HSE06 on r²SCAN geometries run on a-In–Ga–Zn–O with cation ratio In:Ga:Zn = 5:1:6, Zn atom (bonded to 4 O; 3.81 Å from the defect) at interstitial H (charge -1; as H on metal; nearest metals Zn at 1.7 Å, Zn at 1.8 Å, In at 2.6 Å, In at 2.9 Å and Ga at 3.0 Å) (remark: such values missed their lab check; a learned potential made the glass; usually not the lowest form at this charge) finished: ⁶⁷Zn quadrupolar coupling constant C_Q = -20.4 MHz
r2SCAN meta-GGA run on amorphous InGaZnO4, Zn atom (bonded to 5 O; 3.89 Å from the defect) at an O vacancy (charge 0; the missing O was bonded to 1 In, 1 Ga and 2 Zn; nearest metals Zn at 1.5 Å, Ga at 2.0 Å, Zn at 2.3 Å, In at 2.9 Å and Ga at 3.3 Å) (remark: such values missed their lab check; a learned potential made the glass) finished: ⁶⁷Zn quadrupolar coupling constant C_Q = 13.4 MHz, electric-field-gradient (EFG) asymmetry η = 0.74
r²SCAN with semicore states run on amorphous In-Ga-Zn oxide (In:Ga:Zn = 2:2:1), Zn atom (bonded to 4 O at 1.94 to 2.12 Å), defect-free, quenched sample 2 (remark: such values missed their lab check; a learned potential made the glass) finished: ⁶⁷Zn quadrupolar coupling constant C_Q = -18.5 MHz
HSE06 on r²SCAN geometries run on a-In–Ga–Zn–O with cation ratio In:Ga:Zn = 2:1:1, Zn atom (bonded to 4 O; 2.68 Å from the defect) at an O vacancy (charge +2; the missing O was bonded to 1 In, 1 Ga and 2 Zn; nearest metals Zn at 1.9 Å, Ga at 2.0 Å, In at 2.0 Å, Zn at 2.7 Å and Zn at 3.7 Å) (remark: such values missed their lab check; a learned potential made the glass; includes a lasting rearrangement of the glass; the sign means little, as η is near 1) finished: ⁶⁷Zn quadrupolar coupling constant C_Q = 20.9 MHz
r2SCAN meta-GGA run on a-In–Ga–Zn–O with cation ratio In:Ga:Zn = 2:1:2, Zn atom (bonded to 4 O; 3.90 Å from the defect) at an O vacancy (charge 0; the missing O was bonded to 3 In and 1 Ga; nearest metals Ga at 1.6 Å, In at 1.9 Å, In at 2.4 Å, In at 2.4 Å and Ga at 3.5 Å) (remark: such values missed their lab check; a learned potential made the glass) finished: ⁶⁷Zn quadrupolar coupling constant C_Q = -27.6 MHz, electric-field-gradient (EFG) asymmetry η = 0.54
r2SCAN meta-GGA run on amorphous oxide of Ga and Zn in the atomic ratio 1:5, Zn atom (bonded to 4 O; 2.50 Å from the defect) at interstitial H (charge -1; as a hydroxyl; nearest metals Zn at 2.5 Å, Zn at 2.6 Å, Zn at 2.7 Å, Zn at 3.0 Å and Zn at 3.0 Å) (remark: such values missed their lab check; a learned potential made the glass; it may ionize in a larger cell; metals trap two of the electrons, and in HSE06 such forms are almost never as stable as charge +1; the sign means little, as η is near 1) finished: ⁶⁷Zn quadrupolar coupling constant C_Q = -31.4 MHz, electric-field-gradient (EFG) asymmetry η = 0.90
r²SCAN with semicore states run on a-In–Ga–Zn–O with cation ratio In:Ga:Zn = 3:1:2, Zn atom (bonded to 5 O at 2.03 to 2.36 Å), quenched structure 6, no defects (remark: such values missed their lab check; a learned potential made the glass) finished: ⁶⁷Zn quadrupolar coupling constant C_Q = -13.0 MHz
LAK on r²SCAN geometries run on amorphous oxide of In and Zn in the atomic ratio 1:2, Zn atom (bonded to 4 O at 1.89 to 2.04 Å), quenched structure 2, no defects (remark: such values missed their lab check; a learned potential made the glass) finished: ⁶⁷Zn quadrupolar coupling constant C_Q = -17.6 MHz
r2SCAN meta-GGA run on a-In–Ga–Zn–O with cation ratio In:Ga:Zn = 1:1:4, Zn atom (bonded to 4 O; to 5 O without the defect; 3.92 Å from the defect) at interstitial H (charge +1; as a hydroxyl; nearest metals Zn at 2.5 Å, Zn at 2.5 Å, In at 2.6 Å, Zn at 2.7 Å and In at 2.7 Å) (remark: such values missed their lab check; a learned potential made the glass; includes a lasting rearrangement of the glass) finished: ⁶⁷Zn quadrupolar coupling constant C_Q = 25.4 MHz, electric-field-gradient (EFG) asymmetry η = 0.80
HSE06 on r²SCAN geometries run on amorphous oxide of Ga and Zn in the atomic ratio 2:1, Zn atom (bonded to 3 O; 3.57 Å from the defect) at interstitial H (charge +1; as a hydroxyl; nearest metals Ga at 2.4 Å, Ga at 2.5 Å, Zn at 2.8 Å, Zn at 2.9 Å and Zn at 3.3 Å) (remark: such values missed their lab check; a learned potential made the glass; includes a lasting rearrangement of the glass) finished: ⁶⁷Zn quadrupolar coupling constant C_Q = 59.2 MHz
r2SCAN meta-GGA run on a-In–Ga–Zn–O with cation ratio In:Ga:Zn = 4:2:3, Zn atom (bonded to 4 O; 3.57 Å from the defect) at interstitial H (charge -1; as H on metal; nearest metals In at 1.7 Å, In at 2.4 Å, In at 3.1 Å, Zn at 3.3 Å and Zn at 3.6 Å) (remark: such values missed their lab check; a learned potential made the glass; usually not the lowest form at this charge) finished: ⁶⁷Zn quadrupolar coupling constant C_Q = -19.5 MHz, electric-field-gradient (EFG) asymmetry η = 0.69
LAK on r²SCAN geometries run on amorphous oxide of In and Zn in the atomic ratio 1:1, Zn atom (bonded to 4 O at 1.88 to 2.30 Å), quenched structure 2, no defects (remark: such values missed their lab check; a learned potential made the glass) finished: ⁶⁷Zn quadrupolar coupling constant C_Q = 30.4 MHz
r2SCAN meta-GGA run on amorphous oxide of In and Zn in the atomic ratio 1:3, Zn atom (bonded to 4 O; to 5 O without the defect; 2.75 Å from the defect) at an O vacancy holding one H (charge -1; as H on metal; the missing O was bonded to 1 In and 3 Zn; nearest metals In at 1.4 Å, Zn at 1.8 Å, Zn at 2.1 Å, Zn at 2.7 Å and Zn at 3.3 Å) (remark: such values missed their lab check; a learned potential made the glass; it may ionize in a larger cell; metals trap two of the electrons, and in HSE06 such forms are almost never as stable as charge +1; the sign means little, as η is near 1) finished: ⁶⁷Zn quadrupolar coupling constant C_Q = -20.8 MHz, electric-field-gradient (EFG) asymmetry η = 0.97
r²SCAN with semicore states run on a-In–Ga–Zn–O with cation ratio In:Ga:Zn = 1:3:2, Zn atom (bonded to 5 O at 2.00 to 2.31 Å), quenched structure 1, no defects (remark: such values missed their lab check; a learned potential made the glass; the sign means little, as η is near 1) finished: ⁶⁷Zn quadrupolar coupling constant C_Q = -20.1 MHz
LAK on r²SCAN geometries run on a-In–Ga–Zn–O with cation ratio In:Ga:Zn = 1:2:1, Zn atom (neighbours O at 1.99, 2.01, 2.10 and 2.11 Å; H at 1.82 Å; nearest metal Zn at 2.92 Å; 1.82 Å from the defect) at interstitial H (charge -1; as H on metal; nearest metals Zn at 1.8 Å, In at 1.9 Å, Zn at 2.8 Å, Ga at 3.0 Å and Zn at 3.2 Å) (remark: such values missed their lab check; a learned potential made the glass; usually not the lowest form at this charge; includes a lasting rearrangement of the glass) finished: ⁶⁷Zn quadrupolar coupling constant C_Q = 13.1 MHz, electric-field-gradient (EFG) asymmetry η = 0.58
HSE06 on r²SCAN geometries run on a-In–Ga–Zn–O with cation ratio In:Ga:Zn = 5:1:3, Zn atom (bonded to 4 O; 3.96 Å from the defect) at interstitial H (charge -1; as H on metal; nearest metals Zn at 1.7 Å, In at 1.8 Å, Zn at 2.6 Å, Zn at 3.1 Å and Ga at 3.2 Å) (remark: such values missed their lab check; a learned potential made the glass; usually not the lowest form at this charge) finished: ⁶⁷Zn quadrupolar coupling constant C_Q = 44.3 MHz
LAK on r²SCAN geometries run on a-In–Ga–Zn–O with cation ratio In:Ga:Zn = 1:1:2, Zn atom (bonded to 5 O; 3.60 Å from the defect) at an O vacancy (charge 0; the missing O was bonded to 2 In and 2 Zn; nearest metals Zn at 1.7 Å, In at 1.7 Å, In at 2.3 Å, Zn at 3.0 Å and Ga at 3.5 Å) (remark: such values missed their lab check; a learned potential made the glass; the structure isn't a minimum in HSE06) finished: ⁶⁷Zn quadrupolar coupling constant C_Q = 9.6 MHz
LAK on r²SCAN geometries run on amorphous oxide of In and Zn in the atomic ratio 1:5, Zn atom (bonded to 4 O; 3.92 Å from the defect) at an O vacancy (charge +2; the missing O was bonded to 4 Zn; nearest metals Zn at 1.9 Å, Zn at 2.3 Å, Zn at 2.3 Å, Zn at 2.6 Å and Zn at 3.1 Å) (remark: such values missed their lab check; a learned potential made the glass; the sign means little, as η is near 1) finished: ⁶⁷Zn quadrupolar coupling constant C_Q = -18.8 MHz
r2SCAN meta-GGA run on amorphous In-Ga-Zn oxide (In:Ga:Zn = 1:3:6), Zn atom (bonded to 4 O; 2.41 Å from the defect) at an O vacancy holding two H (charge +2; as one H on metal and a hydroxyl; the missing O was bonded to 1 In, 1 Ga and 1 Zn; nearest metals Ga at 2.1 Å, Zn at 2.5 Å, In at 2.7 Å, Zn at 3.3 Å and Ga at 3.5 Å) (remark: such values missed their lab check; a learned potential made the glass; the sign means little, as η is near 1) finished: ⁶⁷Zn quadrupolar coupling constant C_Q = 19.6 MHz, electric-field-gradient (EFG) asymmetry η = 0.90
HSE06 on r²SCAN geometries run on amorphous oxide of Ga and Zn in the atomic ratio 1:2, Zn atom (neighbours O at 1.91, 1.93 and 2.03 Å; H at 1.60 Å; nearest metal Zn at 2.61 Å; 1.6 Å from the defect) at interstitial H (charge -1; as H on metal; nearest metals Zn at 1.6 Å, Zn at 1.6 Å, Zn at 2.6 Å, Zn at 2.8 Å and Zn at 3.5 Å) (remark: such values missed their lab check; a learned potential made the glass; usually not the lowest form at this charge; includes a lasting rearrangement of the glass) finished: ⁶⁷Zn quadrupolar coupling constant C_Q = 26.3 MHz, electric-field-gradient (EFG) asymmetry η = 0.33
r2SCAN meta-GGA run on amorphous oxide of In and Zn in the atomic ratio 5:1, Zn atom (bonded to 4 O; 3.80 Å from the defect) at interstitial H (charge +1; as a hydroxyl; nearest metals In at 2.4 Å, Zn at 2.5 Å, In at 2.6 Å, Zn at 2.9 Å and In at 3.2 Å) (remark: such values missed their lab check; a learned potential made the glass) finished: ⁶⁷Zn quadrupolar coupling constant C_Q = 20.9 MHz, electric-field-gradient (EFG) asymmetry η = 0.70